Simulation summary

PET-OMAD-S+D3(BJ) (machine-learned potential) gives an atomically thin sheet of MoSe2 (two layers, turned 180°, Se over Mo) a binding energy of the two layers of 0.839 J/m².

GGA-PBEsol predicts that FeW (P4/mmm, No. 123) (3 + 3 superlattice) has a density of states within about 0.4 eV of the Fermi level of 0.790 states/eV per atom, a spin polarisation near the Fermi level of -14.51 %, a largest spin moment on one atom of 2.526 μB, a Drude plasma energy (mean over directions) of 4.475 eV, a Drude plasma energy (in the basal plane) of 4.550 eV and a Drude plasma energy (along c) of 4.322 eV.

PBE+D3(BJ) predicts that an atomically thin sheet of SSb2SeTe (two layers, parallel, Te over Sb) has a binding energy of the two layers of 0.355 J/m².

optB88-vdW predicts that CuAu-ordered AlGaAs2 (P-4m2) has a hole mass (harmonic mean over directions) of 0.158 m_e.

GGA-PBEsol gives AgCoCuNiSn4 (Pm, No. 6) (2 + 2 superlattice) a mean distance from Ni to its 8 nearest neighbours of 2.604 Å and a mean distance from Co to its 8 nearest neighbours of 2.584 Å.

SevenNet-l3i5 (machine-learned potential) predicts that Cd4MgN4Zn (P4/mmm, No. 123) (1 + 1 superlattice) has a bulk modulus of 84 GPa.

PET-OMat-S (machine-learned potential) predicts that CNZr3 (R3m, No. 160) has a shear modulus (Hill average) of 88.28 GPa, a Young's modulus (Hill average) of 224.2 GPa, an elastic constant C11 of 327.0 GPa, an elastic constant C12 of 86.88 GPa, an elastic constant C13 of 80.91 GPa and an elastic constant C33 of 308.5 GPa.

GGA-PBE gives MnPtSe2 (Pmma, No. 51) (remark: doubtful: it includes the strain energy of another functional's geometry) an energy of formation of -0.13 eV per atom.